Simulation summary

According to PBEsol ΔSCF on r2SCAN+rVV10 geometries, a surface O atom (bonded to 5 Al; 2.2 Å below the adsorbate-free surface's top heavy atom; one of 2 alike) beside reacted SF4 (split into F3S (on O) and F (on Al)) on clean α-Al2O3(0001) surface (coverage 0.73 × 10¹⁴ cm⁻²) (remark: its lab check passed, but had no case like this; other products may be lower) has a core-level O 1s binding energy (from the vacuum level of the adsorbate-free surface, calibrated to one measured line) of 535.77 eV and a core-level O 1s binding-energy shift (relative to the substrate's own line) of 0.30 eV.